Computed values

optB86b-vdW gives the (100) surface of BaRhPdSb2 (space group P4/nmm) (9.4 Å film) (remark: doubtful: it includes the strain energy of another functional's geometry) a γ_surf of 0.92 J/m².
GGA-PBEsol gives MgCu2Zn4 (space group R-3m) a compression modulus of 82 GPa.
r²SCAN predicts that Se(As) (site 5 of 6) in Ga4PAs3 (space group Pm) (1 in 12) has a lattice parameter a of 6.890 angstrom, a unit-cell parameter b of 3.989 angstrom, a length of lattice vector c of 13.19 angstrom, an average distance from the dopant site to its 4 nearest neighbors of 2.549 angstrom and a relative variation of the volume per atom of 1.000 %.
mBEEF predicts that a neutral In-on-Sc antisite in ScInSe2 (space group R-3m) (28-atom cell) has a calculated highest occupied to lowest unoccupied eigenvalue gap of 0.098 eV.
r2SCAN+D3(BJ) gives an ultrathin sheet of TaS2H (space group R3m) (1 layer) a cleavage energy of 0.41 J/m².
r²SCAN gives Pd3Zn2O8 (space group C2/m) an average distance between Pd and its 6 nearest neighbours of 2.005 angstrom.
vdW-DF3-opt1 gives PtCuAl (space group F-43m) (remark: doubtful: it includes the strain energy of another functional's geometry) a formation energy per atom of -0.42 eV per atom.
GGA-PBEsol predicts that the (001) pyrite-type PbO2 surface (5.4 Å film) has an IP of 7.48 eV.
r2SCAN+rVV10+SOC predicts that Mg(In) (site 1 of 5) in In5GaPSb5 (space group Cm) (1 in 15) (remark: doubtful: it includes the strain energy of another functional's geometry) has a substitutional energy of -0.08 eV.
PET-OMat-S (machine-learned potential) predicts that the (11-20) TiMoC surface (space group R3m) (7.5 Å film) has a γ_surf of 3.02 J/m².
r2SCAN+SOC predicts that the (100) SrAg3Ga surface (space group I4mm) (9.4 Å film) has a γ_surf of 0.79 J/m².
SevenNet-l3i5+D3(BJ) (machine-learned potential) predicts that Sn(Bi) (site 2 of 2) in Ag2Bi2O2SSe (space group P4mm) (1 in 8) has a substitutional energy of 0.01 eV.